r2SCAN+rVV10 predicts that orthorhombic ZrO2(210)/tetragonal CuGaS2(101) has an ideal work of separation of 0.987 J/m², a minimum atom–atom distance between film and substrate of 1.92 Å and an interfacial dipole of -1.65 eV. r2SCAN+rVV10 predicts that hexagonal MgB2(0001)/tetragonal CoSn2(110) has an ideal work of separation of 2.38 J/m², a minimum atom–atom distance between film and substrate of 2.17 Å and a work function difference (film minus the substrate) of 1.49 eV. r²SCAN gives TaAlGe (Fdd2) a magnetic moment of 0.0 μB per atom. r2SCAN+rVV10 gives CuPd(110) on a baddeleyite-type HfO2(111) substrate an equilibrium interface separation d_eq of 1.71 Å. r2SCAN+rVV10 with HSE06 band edges gives F-43m ZnSe(110) on I4/mmm Ba2ZnN2(101), fit 3 a VBO (film − the substrate) of -2.17 eV and a CBO (film − the substrate) of -1.02 eV. r2SCAN+rVV10 with HSE06 band edges predicts that R-3m RbDyO2(0001) on P42/mnm SnO2(101) (remark: 4f levels left out) has a VBO (film − the substrate) of 2.37 eV and a CBO (film − the substrate) of 4.55 eV. r2SCAN+rVV10 gives cubic Ag(100)/tetragonal CaHBr(001) a minimum atom–atom distance between film and substrate of 3.11 Å and an interfacial dipole of 0.671 eV. r2SCAN+rVV10 gives tetragonal Rb2CaH4(001)/trigonal ZrS2(0001) an ideal work of separation of 0.275 J/m², a minimum atom–atom distance between film and substrate of 3.47 Å and an interfacial dipole of -1.33 eV. r2SCAN+rVV10 predicts that hexagonal C(0001)/orthorhombic BaSiO3(001) has a minimum atom–atom distance between film and substrate of 2.95 Å and an interfacial dipole of -0.0908 eV. r2SCAN+rVV10 with HSE06 band edges predicts that the cubic ThRh3(110)/orthorhombic P(010) interface (remark: this method failed a lab check: a barrier's change between two metals on one substrate) has an electron barrier height of 0.248 eV and a hole barrier height of 0.144 eV. r2SCAN+rVV10 predicts that monolayer LaOCl stacked on monolayer ZrSeS has a binding energy per unit area of 11.3 meV/Å², an interface spacing of 3.27 Å and an interfacial dipole of -0.0727 eV. r2SCAN+rVV10 predicts that Na(110) on a polar orthorhombic hafnia-type ZrO2(100) substrate has an equilibrium interface separation d_eq of 1.46 Å.